When a (001)-oriented surface of DyScTe (space group P4/nmm, tetragonal) is calculated with DFT-r2SCAN, the work function φ is 2.3 eV.
When the (011) surface of HfVW (space group Imma) is calculated with DFT-r2SCAN, the specific surface energy is 2.9 J/m².
We ran a search for hops corrected in HSE06 (with a learned potential, which alone relaxed some or all structures) on SrCeO3 (space group Pnma) and found that its O vacancy migration barrier for 3D diffusion (HSE06) is 0.37 eV.
When TiVTc2 (space group Fm-3m, cubic) is calculated with DFT-r2SCAN, the ρ is 8.66 g/cm^3, the energy relative to competing phases is 6 meV per atom, the atomisation energy per atom is 5.97 eV atom⁻¹ and the DOS at the Fermi level is 0.71 per eV per atom.
We ran DFT (LDA) on Sc3Ir4Zn (space group P4/mmm) and found that its magnetic moment per atom is 0.0 Bohr magnetons per atom.
We ran optB86b-vdW on InAsSe (space group Pnma) and found that its volume is 27 Å³/atom.
We ran DFT-r2SCAN on SrNi4As2 (space group R-3m, rhombohedral) and found that its magnetic moment per atom is 0.0 Bohr magnetons per atom.
We ran RPBE on a (111)-oriented surface of W3Cr5 (space group Amm2, orthorhombic) and found that its DFT (RPBE) adsorption energy for H* is -0.75 eV, its DFT (RPBE) adsorption energy for N* is -1.89 eV and its hydrogen adsorption energy minus nitrogen adsorption energy calculated with the RPBE functional is 1.14 eV.